First-principles data

r2SCAN+rVV10 gives the (001) surface of TiVSi4 [C2/m] (21.2 Å film) a work function of 4.38 eV.

PBEsol gives the (110) surface of Hf2MoIn [P4/mmm] (4.8 Å film) a work function of 4.40 eV.

PBEsol predicts that the (110) surface of NbRhAl2 [P4/mmm] (10.4 Å film) has a work function of 4.48 eV.

vdW-DF3-opt2 predicts that an iodine dopant on a sulfur site (I_S) (next to 2 Mo and 1 V) in a sheet of MoVS4 (1 in 24) (remark: doubtful) has a work function of 5.81 eV.

r2SCAN gives a thin film exposing the (110) face of Sr2PdCuAs4 (about 8 Å thick (on the ordered crystal's own axes), with Pt for the outermost Pd) a work function of 3.82 eV.

BEEF-vdW gives a thin film exposing the (001) face of Au4Cu2Zn3 (about 12 Å thick (on the ordered crystal's own axes), with Cd for the outermost Au) a work function of 4.27 eV.

PBEsol gives the (110) surface of ordered Hf0.5Zr0.5Ga [I4_1md] (8.1 Å film) a work function of 4.40 eV.

PBEsol gives the (100) surface of MgTiIrPt [I-4m2] (10.3 Å film) a work function of 4.48 eV.

WC predicts that the (100) surface of RhAs [Pnma] (11.2 Å film) has a work function of 4.95 eV.

PBEsol predicts that the (11-20) surface of Ru5Ni3 [P3m1] (4.0 Å film) has a work function of 4.51 eV.

r2SCAN predicts that a (11-20) film of V2AlC (about 7 Å thick (on the ordered crystal's own axes), with Sn for the outermost Al) has a work function of 3.87 eV.

PBEsol predicts that the (100) surface of Ti3TaW4 [Cmm2] (7.9 Å film) has a work function of 3.92 eV.

PBEsol predicts that the (100) surface of Ga2SbS4 [I4/m] (10.8 Å film) has a work function of 5.52 eV.

r2SCAN gives a (10-10) film of ScZr2N3 (about 11 Å thick ({211} on the underlying cubic axes), with O for the outermost N) a work function of 3.66 eV.

r2SCAN gives the (110) surface of Pt4AuCu [P4/mmm] (3.9 Å film) a work function of 5.60 eV.

HSE06 gives the (11-20) surface of Ca5Mg [P-6m2] (7.6 Å film) a work function of 2.68 eV.

HSE06 gives the (11-20) surface of CeGa2 [P6/mmm] (4.2 Å film) a work function of 3.90 eV.

HSE12 predicts that the (101) surface of Ti2MoGe2 [P4/mbm] (12.3 Å film) has a work function of 4.00 eV.

HSE06 predicts that a thin film exposing the (001) face of RhPt2 (about 12 Å thick, with Ni for the outermost Pt) (remark: doubtful) has a work function of 4.81 eV.

PBEsol predicts that the (110) surface of Mg2NbIr [F-43m] (4.5 Å film) has a work function of 3.76 eV.

LDA predicts that the (110) surface of Ti2FeIr [Fm-3m] (8.5 Å film) has a work function of 4.68 eV.

LDA predicts that the (010) surface of VNiGe [P2_1/m] (4.0 Å film) has a work function of 4.80 eV.

LDA gives a thin film exposing the (010) face of Cu5Sb (about 8 Å thick) a work function of 4.73 eV.

rev-vdW-DF2 gives the (11-20) surface of WMo2AlN4 [P3m1] (7.4 Å film) a work function of 4.16 eV.

r2SCAN+SOC gives the (010) surface of ZrTe2 [C2/m] (5.8 Å film) a work function of 4.54 eV.

PBEsol predicts that the (100) surface of SrCd2Ge2 [I4/mmm] (8.9 Å film) has a work function of 3.50 eV.

r2SCAN gives a thin film exposing the (110) face of CaLaPdAu (about 10 Å thick, with Ni for the outermost Au) a work function of 2.63 eV.

PBEsol predicts that the (11-20) surface of Pt4Cu3Al3 [P3m1] (8.3 Å film) has a work function of 4.75 eV.

r2SCAN predicts that the (110) surface of TiVRhGa [F-43m] (6.5 Å film) has a work function of 4.43 eV.

PBEsol gives the (110) surface of D03 Ta3W [Fm-3m] (4.6 Å film) a work function of 4.66 eV.

HSE06 gives the (010) surface of Y5ZrN6 [C2/m] (10.2 Å film) a work function of 2.69 eV.

r2SCAN predicts that the (110) surface of NbRhCuIn [F-43m] (6.7 Å film) has a work function of 4.45 eV.